formula, symmetry, theory, computed E_gap [eV]
C₄H₂ON₃ClF₆, "P2₁/c, monoclinic", GW (G0W0 from r²SCAN), 8.13